Q: What does HSE give for SnGe$_3$ in P$\bar{3}$m1, #164 (+0.8% isotropic strain within the (0001) plane) (remark: doubtful: the step to a band edge, which was taken from another method's bands, may not hold here)?
A: The computed bandgap is 0.00 eV.